α-Al2O3, complex of substitutional N on the O site and substitutional N on the O site (NO–NO), charge +1, spin 1/2, about C1 symmetry, nucleus: Al with 5 O at 1.85 to 1.97 Å and 1 N at 2.04 Å, 2.04 Å from the atom with the most spin | r2SCAN on HSE06 geometries | e²qQ/h of ²⁷Al: 2.85 MHz | Voronoi spin population of the atom: 0.002 electrons
w-AlN, complex of substitutional B on the Al site and a missing Al atom (BAl–VAl), charge 0, spin 3/2, about C1 symmetry, nucleus: Al with 4 N at 1.86 to 1.91 Å, 5.28 Å from the atom with the most spin | HSE (remark: the sign means little, as η is near 1) | e²qQ/h of ²⁷Al: -2.73 MHz | EFG asymmetry parameter η: 0.91